Simulation summary

At the r2SCAN level, Ti2TaW3 in No. 156 shows a resistivity times mean free path, ρλ (along c) of 9.132 10⁻¹⁶ Ω m².